According to ωB97X-D3(BJ), gaseous PF4⁺ (singlet, cation of: phosphorus tetrafluoride) has a stockholder (Hirshfeld) charge on P of 0.88 e and a Hirshfeld charge on each F atom of 0.03 e. According to ωB97X-D3(BJ), gaseous P(NMe2)3 (name: tris(dimethylamino)phosphine) has a stockholder (Hirshfeld) charge on P of 0.21 e, a lowest net charge (Hirshfeld) on an individual dimethylamide ligand of -0.08 e and a max q_Hirshfeld(NMe2 ligand) of -0.07 e. According to ωB97X-D3(BJ), gaseous PH2⁺ (singlet, cation of: phosphorus dihydride) has a stockholder (Hirshfeld) charge on P of 0.81 e and a Hirshfeld charge on each H atom of 0.09 e. At the ωB97X-D3(BJ) level, gaseous P(tBu) (name: (tert-butyl)phosphorus) shows a stockholder (Hirshfeld) charge on P of 0.02 e, a Hirshfeld charge on the tert-butyl group of -0.02 e, a Hirshfeld ρs(P) of 1.78 and a Hirshfeld spin population on the tert-butyl ligand of 0.22. At the ωB97X-D3(BJ) level, gaseous PH(OH) (name: hydrido(hydroxo)phosphorus) shows a stockholder (Hirshfeld) charge on P of 0.08 e, a Hirshfeld charge of the monatomic H ligand on the P center of -0.01 e, a q_Hirshfeld(OH) of -0.07 e, a Hirshfeld ρs(P) of 0.82, a Hirshfeld ρs of the terminal H at the central P of 0.03 and a Hirshfeld spin density on the hydroxide ligand of 0.14. At the ωB97X-D3(BJ) level, gaseous PH2(OMe)⁺ (doublet, cation of: methoxyphosphine) shows a stockholder (Hirshfeld) charge on P of 0.59 e, a Hirshfeld net atomic charge of each hydrogen atom bonded only to the central phosphorus atom of 0.10 e, a total Hirshfeld charge of the OCH₃ ligand of 0.21 e, a Hirshfeld ρs(P) of 0.66, a Hirshfeld spin population of each monatomic H ligand on the central P of 0.05 and a Hirshfeld spin population on the methoxy ligand of 0.23. According to ωB97X-D3(BJ), gaseous PCl2(OEt)⁻ (doublet, anion of: dichloro(ethoxy)phosphine) has a stockholder (Hirshfeld) charge on P of 0.11 e, a Hirshfeld charge on each Cl atom of -0.46 e, a Hirshfeld group charge q(OEt) of -0.20 e, a Hirshfeld ρs(P) of 0.74, an unpaired spin population on each chlorine from Hirshfeld analysis of 0.08 and a sum of Hirshfeld atomic spin populations over the ethoxide ligand of 0.10. At the ωB97X-D3(BJ) level, gaseous PFCl⁺ (singlet, cation of: chlorofluorophosphorus) shows a stockholder (Hirshfeld) charge on P of 0.74 e, a stockholder (Hirshfeld) charge on F of 0.00 e and a stockholder (Hirshfeld) charge on Cl of 0.25 e.